First-principles data

Al2SnTe (space group I-42d); DFT (LDA) (remark: doubtful); orientationally averaged electronic relative permittivity εr,∞: 13.96; n∞ (orientational average): 3.736
Fe2Pd3Ni (space group C2/m); DFT-PBEsol; DOS near EF (about ±0.2 eV): 0.917 states/eV per atom; spin polarization around the Fermi energy: -68.07 %; G_Hill: 83.97 GPa; VRH Young's modulus: 220.7 GPa; maximum local spin moment: 3.068 μB; Poisson's ratio from the Hill-averaged bulk and shear moduli: 0.314
HfZr4 (space group #87); DFT-PBEsol; volume: 22 A^3/atom
Ga3In2Bi5 (space group #119), +2.4% (100) biaxial strain; optB88-vdW; DOS near EF (about ±0.2 eV): 0.158 states/eV per atom
RbLiZnF6 (space group P312), +0.75% uniaxial strain along [0001]; DFT-r2SCAN (remark: without LO-TO splitting); highest phonon wavenumber at q = 0 (without LO–TO splitting): 488 1/cm
La3Au3BiSbPH3 (space group #146); DFT-PBEsol; volume: 20 A^3/atom
InGaAlN3 (space group #156); PET-OMat-S (machine-learned potential); heat of formation: -0.6 eV atom⁻¹
NaRuF6 (space group #148); AM05; maximum local spin moment: 1.960 μB
SnGeS3 (space group R-3); r2SCAN+rVV10 (remark: doubtful: it relaxed to a cell whose proportions differ from the given one's by over 8%); heat of formation: -0.3 eV atom⁻¹
LaSc4 (space group #139); DFT-PBEsol; ρ: 4.123 g cm⁻³; average nearest-neighbour interatomic distance: 3.233 Å; lattice parameter a: 3.307 Å; cell parameter along the c axis: 23.47 Å; La-site bond length averaged over the 12 nearest neighbours: 3.413 Å
Ba2ScO3Cl (space group #129); MACE-MPA-0 (machine-learned potential); incompressibility: 63 GPa
CoV2O6 (space group #12); DFT-r2SCAN (remark: without LO-TO splitting); highest phonon wavenumber at q = 0 (without LO–TO splitting): 967 1/cm